{"formula": "zinc selenide (100) (F-43m)/gallium arsenide (100) (F-43m) heterojunction, fit 2", "xc": "r2SCAN+rVV10 with dielectric-dependent hybrid r2SCAN band edges", "remark": "this method missed its lab check", "conduction band offset of ZnSe with respect to GaAs [eV]": 0.64, "observed": "the interface of GaAs with ZnSe: conduction band offset = 0.113 eV (in size, internal photoemission)"}
{"formula": "indium arsenide (100) (F-43m)/cadmium selenide (100) (F-43m) heterojunction, fit 3", "xc": "HSE06", "remark": "this method missed its lab check", "conduction band offset of InAs with respect to CdSe [eV]": -0.53}
{"formula": "boron nitride (110) (F-43m)/carbon(110) (Fd-3m) heterojunction", "xc": "HSE06", "remark": "this method missed its lab check", "conduction band offset of BN with respect to C [eV]": -1.15}
{"formula": "F-43m BeTe(110) on I-42d CuAlSe2(110)", "xc": "HSE06", "remark": "this method missed its lab check", "conduction band offset of BeTe with respect to CuAlSe2 [eV]": 0.69}
{"formula": "F-43m AlAs(110) on F-43m AlP(110)", "xc": "r2SCAN+rVV10", "remark": "this method missed its lab check", "conduction band offset of AlAs with respect to AlP [eV]": 0.44}
{"formula": "F-43m CdS(110) on F-43m ZnTe(110)", "xc": "r2SCAN+rVV10", "remark": "this method missed its lab check", "conduction band offset of CdS with respect to ZnTe [eV]": -1.28}
{"formula": "aluminum antimonide (110) (F-43m)/copper gallium telluride (110) (I-42d) heterojunction", "xc": "HSE06", "remark": "this method missed its lab check", "conduction band offset of AlSb with respect to CuGaTe2 [eV]": 0.42}
{"formula": "indium arsenide (100) (F-43m)/zinc telluride (100) (F-43m) heterojunction, fit 2", "xc": "r2SCAN+rVV10 with HSE06 band edges", "remark": "this method missed its lab check", "conduction band offset of InAs with respect to ZnTe [eV]": -1.88}
{"formula": "F-43m AlAs(100) on F-43m GaAs(100), fit 2", "xc": "r2SCAN+rVV10 with dielectric-dependent hybrid r2SCAN band edges", "remark": "this method missed its lab check", "conduction band offset of AlAs with respect to GaAs [eV]": 0.25, "observed": "the interface of GaAs with AlAs: conduction band offset = 0.29 eV (AlAs's edge is the higher, 300 K)"}
{"formula": "aluminum arsenide (110) (F-43m)/gallium phosphide (110) (F-43m) heterojunction", "xc": "r2SCAN+rVV10 with HSE06 band edges", "remark": "this method missed its lab check", "conduction band offset of AlAs with respect to GaP [eV]": -0.21}
{"formula": "copper aluminum disulfide (110) (I-42d)/copper gallium sulfide (110) (I-42d) heterojunction", "xc": "r2SCAN+rVV10 with HSE06 band edges", "remark": "this method missed its lab check", "conduction band offset of CuAlS2 with respect to CuGaS2 [eV]": 0.65}
{"formula": "copper aluminum disulfide (110) (I-42d)/beryllium selenide (110) (F-43m) heterojunction", "xc": "r2SCAN+rVV10", "remark": "this method missed its lab check", "conduction band offset of CuAlS2 with respect to BeSe [eV]": -0.15}
{"formula": "copper indium sulfide (110) (I-42d)/copper gallium diselenide (110) (I-42d) heterojunction", "xc": "r2SCAN+rVV10 with HSE06 band edges", "remark": "this method missed its lab check", "conduction band offset of CuInS2 with respect to CuGaSe2 [eV]": -0.43}
{"formula": "beryllium telluride (110) (F-43m)/germanium(110) (Fd-3m) heterojunction", "xc": "r2SCAN+rVV10", "remark": "this method missed its lab check", "conduction band offset of BeTe with respect to Ge [eV]": 0.76}
{"formula": "gallium antimonide (110) (F-43m)/copper indium telluride (110) (I-42d) heterojunction", "xc": "r2SCAN+rVV10 with dielectric-dependent hybrid r2SCAN band edges", "remark": "this method missed its lab check", "conduction band offset of GaSb with respect to CuInTe2 [eV]": 0.05}
{"formula": "zinc sulfide (110) (F-43m)/silicon(110) (Fd-3m) heterojunction", "xc": "r2SCAN+rVV10 with HSE06 band edges", "remark": "this method missed its lab check", "conduction band offset of ZnS with respect to Si [eV]": 0.68}